Computed values

Task: estimate the r²SCAN result for Ti6GeSi2 in P-62m, No. 189.
Answer: 3d orbital population per Ti atom (occupied states) 3.0, centre of gravity of the occupied Ti 3d states with respect to the Fermi energy -1.40 eV, 4s orbital population per Ge atom (occupied states) 1.3, centre of gravity of the occupied Ge 4s states with respect to the Fermi energy -9.24 eV, 4p orbital population per Ge atom (occupied states) 3.3 and centre of gravity of the occupied Ge 4p states with respect to the Fermi energy -3.05 eV

Q: What does r²SCAN give for HfInF5 in P21/c, No. 14?
A: The 5s orbital population per In atom (occupied states) is 1.8, the In 5s-band center vs. VBM (occupied states) is -1.18 eV, the 5p orbital population per In atom (occupied states) is 0.5, the In 5p-band center vs. VBM (occupied states) is -3.63 eV, the 5d orbital population per Hf atom (occupied states) is 1.4 and the Hf 5d-band center vs. VBM (occupied states) is -5.71 eV.